First-principles data

r2SCANh run on CrTiSi3C5 (No. 156), (0001) biaxial strain, ε = +0.5% finished: maximum local spin moment = 2.066 μB, strain-induced change in total energy = 0.798 meV/atom, mean biaxial stress (tension positive) = 2.314 GPa
LDA+U run on K2AuCoO4 (No. 6) finished: maximum local spin moment = 3.059 μB
r2SCAN+rVV10 run on BaNiZnBr6 (P312) finished: maximum local spin moment = 1.539 μB
r2SCAN0 run on GdTaO4 (No. 13), (001) biaxial strain, ε = +1% finished: maximum local spin moment = 6.960 μB, strain-induced change in total energy = 2.177 meV/atom, mean biaxial stress (tension positive) = 2.733 GPa
WC+U run on NiO (No. 166), -2.25% axial strain in the [11-20] direction finished: maximum local spin moment = 1.727 μB [lab value: unstrained NiO (rhombohedral, R-3m): ordered moment = 2 μB (for Ni, neutron diffraction)]
WC run on MnGe4SSe4 (R3m) (remark: not the ground state) finished: maximum local spin moment = 4.317 μB
r2SCAN meta-GGA run on VSe (No. 194), +1% axial strain in the [0001] direction (remark: not the ground state) finished: maximum local spin moment = 2.723 μB, strain-induced change in total energy = 0.574 meV/atom, stress along the uniaxial loading direction (positive for tension) = 1.071 GPa
HSE06 hybrid DFT run on TaCo3S4 (No. 215) (remark: not the ground state) finished: maximum local spin moment = 2.024 μB